Formula  Case  Functional  Remark  Result
otherwise clean Si(001)-2×1 under −1.5% in-plane strain  reaction BH2* → BH* + H* (decomposition of an adsorbed fragment; the group's H moves to a surface Si atom that is three or more bonds from its site, and its B atom bonds to a surface Si atom that is two bonds from its site) at the two atoms of one dimer (Si-BH2 and Si-H), 2.29 nm² cell  transition-state theory on HSE06-D3(BJ)//r2SCAN+rVV10  r2SCAN+rVV10 missed its lab check on barriers; a lower path may exist; a state with two lone dangling bonds may have a lower, spin-polarized form; the surface rearranged as it relaxed  base-10 logarithm of the rate constant (s⁻¹) at 400 °C, with the start of the path as the reference state -1.0; base-10 logarithm of the rate constant (s⁻¹) at 600 °C, with the start of the path as the reference state 2.4; base-10 logarithm of the rate constant (s⁻¹) at 800 °C, with the start of the path as the reference state 4.5; base-10 logarithm of the rate constant (s⁻¹) at 1000 °C, with the start of the path as the reference state 6.0
α-cristobalite SiO2(101) with 4.9 single silanols per nm²  reaction O-SiH2(NHtBu)* + H2O + H2O → O-SiH2(OH)* + tBuNH2 + H2O (co-reactant's ligand exchange; following O-H* + SiH2(NHtBu)2 → O-SiH2(NHtBu)* + tBuNH2; the grafted Si is bonded to one O of the surface), 1.63 nm² cell  transition-state theory on ωB97M-V//r2SCAN+rVV10 with a CCSD(T) cluster correction  r2SCAN+rVV10 missed its lab check on barriers; a higher saddle may lie on the way; a lower path may exist; the products lie above the transition state  log₁₀ of the first-order rate constant for reaction from the adsorbed state, in s⁻¹, at 100 °C -2.0; log₁₀ of the first-order rate constant for reaction from the adsorbed state, in s⁻¹, at 200 °C 0.8; log₁₀ of the first-order rate constant for reaction from the adsorbed state, in s⁻¹, at 300 °C 2.6; log₁₀ of the first-order rate constant for reaction from the adsorbed state, in s⁻¹, at 400 °C 3.9
otherwise clean 2×1 Si$_{0.5}$Ge$_{0.5}$(001)  reaction H* + H* → H2(g) (recombinative desorption) at the two atoms of one dimer (Si-H and Si-H), 2.46 nm² cell  transition-state theory on r2SCAN+rVV10  this method missed its lab check on barriers; one random arrangement of the alloy  decadic logarithm of the kinetic constant for passing over the barrier, k in s⁻¹, at 400 °C -4.4; decadic logarithm of the kinetic constant for passing over the barrier, k in s⁻¹, at 600 °C -0.3; decadic logarithm of the kinetic constant for passing over the barrier, k in s⁻¹, at 800 °C 2.3; decadic logarithm of the kinetic constant for passing over the barrier, k in s⁻¹, at 1000 °C 4.1